Rh2Ni3 (R-3m), (10-11) surface, 4.5 Å film; r²SCAN (remark: doubtful); magnetic moment per atom: 1.00 Bohr magnetons per atom
(112̄0) NiRh₃Ru₄ surface (No. 187), d_slab = 5.4 Å; PBEsol; magnetic moment per atom: 0.10 Bohr magnetons per atom
(100) Ni₃Pt₂Fe₂ surface (No. 12), d_slab = 4.1 Å; PBEsol; magnetic moment per atom: 1.30 Bohr magnetons per atom
Ga₅NiIr₆, (001)-cut slab, around 13 Å thick, {110} surface in the parent cubic setting, substitutional In on the outermost Ga sites; TM; magnetic moment per atom: 0.12 Bohr magnetons per atom